DFT results

LiLu2RuO6 [C2/m] (on the lattice of LiLa2RuO6) was studied in PBEsol, where its near-Fermi-level density of states (DOS, window half-width ≈ 0.2 eV) equals 0.152 states/eV per atom, its spin polarization near EF equals -31.45 % and its largest single-site spin moment (m_max) equals 1.892 Bohr magnetons.